Calculated properties

* AsS2 in P21: r2SCAN+SOC valence-band spin splitting 0.00 meV, SOC-induced conduction-band spin splitting 1 meV
* AcN4NpSr in I4mm, 237Np Mössbauer spectrum: r²SCAN isomeric shift of Np referred to NpAl2 -74 mm/s